DFT results

Within r²SCAN+rVV10, TiGeTe3 (Pnma) is found to have a theoretical SOC-corrected band gap of 0.09 eV.
Hf4CuSnC2 (P-6m2) was studied in r2SCAN meta-GGA, where its theoretical SOC-corrected band gap equals 0.00 eV.